At the HSE06@PBE level, the (11-20) face of trigonal K2PtC2 [P-3m1] (5.1 Å thick layer) shows a calculated direct gap E_g,dir of 1.801 eV.

At the HSE06@PBE level, the (11-20) surface of Na2Li2TeSe [R3m] (4.7 Å film) shows a calculated bandgap energy of 3.06 eV.

At the r2SCAN+D3(BJ) level, P substituting for Te (next to 3 Ta) in TaWSe2Te2 [P3m1] (1 in 8) shows an a of 3.475 Å, a cell length c of 13.46 Å, an average of the 3 shortest interatomic distances from the doping site of 2.436 Å and a relative change in volume per atom of -1.547 %.

According to r²SCAN, Si on the P site (site 5 of 6) in trigonal In2GaP3 [P3m1] (16.7% Si substitution) (remark: doubtful) has a net spin magnetic moment per cell of 0.113 μ_B and a maximum atom-resolved spin moment of 0.037 μ_B.

According to r2SCAN+rVV10, Ge substituting for Sb in Bi3SbSeTe5 [P1] (1 in 4) has an a of 4.298 Å, a b lattice parameter of 7.472 Å, a cell length c of 10.61 Å, an average of the 6 shortest interatomic distances from the doping site of 3.003 Å and a relative change in volume per atom of -1.269 %.

According to AM05, a neutral P vacancy (site 3 of 4) in rhombohedral B2Al3P4As [R3m] (40 atoms/cell) (remark: doubtful: the moment doesn't fit the electron count, so bands are partly filled on this k-mesh) has a net spin magnetic moment per cell of 0.778 μ_B and a maximum atom-resolved spin moment of 0.152 μ_B.

At the PBE0@PBE level, a sheet of BN [P-6m2] (1 layer) shows a VBM depth below vacuum of 7.01 eV.

According to PBEsol, F on the O site (site 3 of 3) in orthorhombic BaSrZr2O6 [Imm2] (16.7% F substitution) has a calculated maximum bandgap in the neighbourhood of the Fermi energy of 3.640 eV and a calculated E_LUMO − E_HOMO of 0.000 eV.

According to MACE-MPA-0 (machine-learned potential), the (11-20) face of rhombohedral ordered MgS0.8Te0.2 [R-3m] (5.7 Å thick layer) has a surface energy of 0.70 J/m².

At the PBEsol level, a freestanding sheet of rhombohedral molybdenum disulfide (3 layers thick) shows a calculated direct gap E_g,dir of 1.600 eV.

According to PBE, Se on the S site (site 4 of 6) in trigonal MgZn5S6 [P3m1] (substitution level 1/18) has an a of 3.884 Å, a cell length c of 19.11 Å, an average of the 4 shortest interatomic distances from the doping site of 2.494 Å and a relative change in volume per atom of 0.848 %.

According to PET-OMat-S+D3(BJ) (machine-learned potential), rhombohedral In2GaAlS6 [R3] has an enthalpy of formation of -0.76 eV/atom.